DFT results

baddeleyite (ZrO2), Be_Zr, total spin moment of 0 μB in the 0 charge state and 1 μB in the -1 charge state, with a metastable structure in the -1 charge state by HISS (remark: it has rearranged away from the named sites; the same atoms are lower as another defect; a lower electronic state was found; one charge is never the lowest (negative U); one vibration describes it poorly; such values missed their lab check) → S (q = 0, from the q = -1 geometry) 35, accepting-mode phonon energy ħΩ for charge state 0, along the 0/-1 configuration coordinate 111 meV, accepting-mode phonon energy ħΩ for charge state -1, along the 0/-1 configuration coordinate 44 meV
wurtzite ZnO (P63mc), Ag on Zn's site next to S on O's site, charge 0, spin 1/2, about C3v symmetry, nucleus: S with 3 Zn at 2.27 Å and 1 Ag at 2.32 Å, part of the defect, 2.32 Å from the atom with the most spin by PBEsol on HSE06 geometries → ³³S nuclear quadrupole coupling constant -17.2 MHz, net unpaired spin inside the atomic Voronoi polyhedron 0.275 electrons